First-principles data

HSE06 run on SnGd4PTe2 (space group Imma, No. 74), C2/m order with 46% unlike pairs finished: near-Fermi-level density of states (DOS, window half-width ≈ 0.4 eV) = 0.245 states/eV per atom, spin polarization around the Fermi energy = 27.49 %, maximum local spin moment = 7.100 μB
HSE06 run on Hf12Te3S (space group P1, No. 1), +3.6% biaxial strain in the (001) plane, other dimensions held finished: near-Fermi-level density of states (DOS, window half-width ≈ 0.4 eV) = 0.483 states/eV per atom
M11-L run on MoSi7C8 (space group P3m1, No. 156) finished: near-Fermi-level density of states (DOS, window half-width ≈ 0.4 eV) = 0.120 states/eV per atom
PBEsol run on Sn4V (space group I-42m, No. 121), +1% uniaxial strain along [100] finished: near-Fermi-level density of states (DOS, window half-width ≈ 0.4 eV) = 0.624 states/eV per atom, elastic strain energy = 0.436 meV/atom, stress along the uniaxial loading direction (positive for tension) = 0.414 GPa